InCdSb in P63mc
functional: LDA
remark: doubtful
DOS within ~0.2 eV of E_F: 0.543 states/eV per atom